DFT results

Task: estimate the r2SCAN+rVV10 result for Sb2Tb in P4/nmm (remark: 4f moments left out).
Answer: magnetization M 0.00 μB/atom

Q: What does r2SCAN+D4 give for Zr2Pt2GeSi in P21/m?
A: The magnetization M is 0.00 μB/atom.

Task: estimate the r2SCAN+rVV10 result for As2Cu3 in P-421m.
Answer: magnetization M 0.00 μB/atom

Q: What does DFT-r2SCAN give for Lu3NZn in Pm-3m?
A: The magnetization M is 0.00 μB/atom.